DFT results

According to GGA-PBEsol, Sr2Au3Ag (space group Fmmm, orthorhombic) has a formation energy of -0.58 eV/atom.
According to HISS, the (11-20) Rb2AgRhCl6 surface (space group P-3m1, trigonal) (t_film = 10.4 Å) (remark: doubtful: it includes the strain energy of another functional's geometry) has a surface energy of 0.15 J/m2.